crystal & space group & system & theory & remark & result \\
\hline
monoclinic Mg4ZnCdSe6 (magnesium zinc cadmium selenide) & C2/m & - & GGA-PBEsol & - & K0 68 GPa \\
Ba4GeP & P4/mmm & +3.6% shear strain between [110] and [001] & MACE-MPA-0 (machine-learned potential) & without LO-TO splitting & highest Γ-point phonon frequency 150 1/cm \\